## intermetallic HfZr<sub>3</sub>W<sub>4</sub>Ag<sub>4</sub> (No. 107)
DFT-HSE06 results
computed bandgap: 0.00 eV